formula & space group & case & method & remark & result & experimental value \\
\hline
HfNbS4 (hafnium niobium sulfide) & No. 164 & - & optB86b-vdW & - & DOS within ~0.4 eV of EF 0.344 states/eV per atom & - \\
CoCuO4 (cobalt copper oxide) & No. 65 & - & WC & - & DOS within ~0.4 eV of EF 0.750 states/eV per atom; degree of spin polarisation around EF -16.50 %; largest single-site spin moment (m_max) 0.856 μB & - \\
TaNbC2 & R-3m & (11-20) surface, 6.3 Å film & WC & doubtful: it includes the strain energy of another functional's geometry & surface energy γ 3.58 J m⁻² & - \\
Si2CGe & No. 115 & - & r²SCAN & - & DOS within ~0.4 eV of EF 0.091 states/eV per atom & - \\
NiO & Fm-3m & - & PBE & not the ground state & DOS within ~0.2 eV of EF 0.629 states/eV per atom; ⟨vF⟩ 3.424 10⁵ m/s; degree of spin polarisation around EF 1.21 %; largest single-site spin moment (m_max) 1.331 μB & ordered moment 1.93 μB (for Ni) \\
ordered Cd0.25Zn0.75S & - & thin film exposing the (11-20) face, film thickness ~8 Å, plane indexed on the ordered lattice & HSE06@PBE & - & CBM depth below vacuum 3.65 eV & - \\
HfZrGeSiO8 & I-4 & - & PBEsol & - & unit-cell parameter a 4.792 angstrom; cell parameter along the c axis 10.45 angstrom & - \\
P (elemental phosphorus) & - & substitutional Sb in a sheet, Sb doping level: 12.5% & revTPSS & - & computed largest eigenvalue gap in the neighborhood of the Fermi level 1.758 eV; computed occupied-unoccupied gap 1.758 eV & - \\